Compound; Case; Functional; Remark; Result
amorphous HfO2 with an unpassivated surface; ligand transfer O* + NbCl5 → O-NbCl4* + Cl*, which hands Cl to a top Hf atom (originally bonded to 5 O), 1.19 nm² cell; rev-vdW-DF2//r²SCAN+rVV10; "not checked against measurements; one patch of a glass that a learned potential made"; "adsorption energy before reaction (negative if bound) -2.83 eV; reaction energy referenced to the separated reactants -2.84 eV"
hydroxylated β-Ga2O3(010), with 5.8 terminal OH and 5.8 bridging OH per nm²; "reaction (O)2GaMe* + H2O → (O)2Ga(OH)* + CH4 (co-reactant's ligand exchange; following O-H* + GaMe3 → O-GaMe2* + CH4 and then O-H* + O-GaMe2* → (O)2GaMe* + CH4; the grafted Ga is bonded to two O and two OH of the surface), 1.37 nm² cell"; r²SCAN+rVV10; not checked against measurements; "adsorption energy before reaction (negative if bound) -1.21 eV; reaction energy ΔE, separated reactants → separated products -0.51 eV; energy change from the separated reactants to the separated products, at the energetically preferred site found -0.86 eV; reaction energy from separated reactants to adsorbed products, before desorption -0.77 eV; desorption energy E_des (gaseous product) 0.27 eV"